Computed values

With rev-vdW-DF2, we obtain for H transfer to the surface, AlH3(N(CH3)3)* → AlH2(N(CH3)3)* + H*, on Al/Ni-terminated NiAl(110) (remark: this method puts whole depositions too far uphill) a reaction energy (each species adsorbed separately) of -0.12 eV.

Calculations on a bilayer of α-In2Se3-type Ga2S3 (fourfold side up) on α-In2Se3-type Ga2S3 (fourfold side down) in AbBcA AcBbA stacking (site letters run upward through the stack, cations lowercase and anions uppercase) with r2SCAN+rVV10 (remark: not checked against measurements) yield an energy relative to AbBcA BaCcB stacking of 71.33 meV per unit cell and an interlayer spacing between the facing atomic planes of 3.798 Å.